Simulation summary

DFT-PBEsol gives Bi-site Sb (site 1 of 2) in a sheet of SnGeBi4Te8 (12.5% Sb-doped) an electron affinity of 4.3 eV.
DFT (r2SCAN) gives a (311) thin film of Li2O (lithium oxide) (≈14 Å thick, Li → Ag substitution at the outermost Li sites) an electron affinity of 3.4 eV.
HISS gives an Al4GaAs3Sb2(100) slab [#119] (6.2 Å thick) an electron affinity of 4.8 eV.
DFT-PBEsol gives a Sr2AsI(11-20) slab [#166] (4.6 Å thick) an electron affinity of 2.3 eV.
DFT-PBEsol predicts that a (11-20)-oriented surface of MgLa2NbO6 (magnesium lanthanum niobium oxide) [#148] (5.7 Å thick) has an electron affinity of 3.0 eV.
DFT-PBEsol predicts that a Ga3As2Sb(10-10) slab [#157] (12.3 Å thick) has an electron affinity of 4.0 eV.
HISS predicts that a (100) thin film of CaAl2Se4 (calcium aluminum selenide) (≈7-Å-thick layer, indices in the ordered crystal's lattice basis) has an electron affinity of 2.8 eV.
DFT-PBEsol gives a PbMgSSe(11-20) slab [#187] (4.0 Å thick) an electron affinity of 3.4 eV.